Simulation summary

compound  system  method  remark  In 3d BE shift vs. mean In BE of the defect-free film [eV]
a-InGaZnO (In:Ga:Zn = 5:1:3)  In atom (neighbours O at 2.06, 2.13, 2.16 and 2.20 Å; H at 1.85 Å; nearest metal Zn at 3.10 Å; 1.85 Å from the defect) at an O vacancy holding one H (charge -1; as H on metal; the missing O was bonded to 4 In; nearest metals In at 1.8 Å, In at 1.9 Å, In at 2.1 Å, In at 2.8 Å and Ga at 3.7 Å)  LAK ΔSCF on r2SCAN geometries  not checked against measurements; a learned potential made the glass; it may ionize in a larger cell; metals trap two of the electrons, and in HSE06 such forms are almost never as stable as charge +1; without the cell's charged background, about 0.2 eV higher per unit of positive charge  -0.10
a-InGaZnO (In:Ga:Zn = 3:2:1)  In atom (with a share of the trapped electrons; neighbours O at 2.15, 2.25, 2.37 and 2.55 Å; nearest metal In at 3.16 Å; 2.63 Å from the defect) at interstitial H (charge -1; as a hydroxyl; nearest metals In at 2.6 Å, Ga at 2.6 Å, In at 2.6 Å, In at 2.6 Å and Ga at 2.9 Å)  LAK ΔSCF on r2SCAN geometries  not checked against measurements; a learned potential made the glass; it may ionize in a larger cell; metals trap two of the electrons, and in HSE06 such forms are almost never as stable as charge +1; without the cell's charged background, about 0.2 eV higher per unit of positive charge  -0.70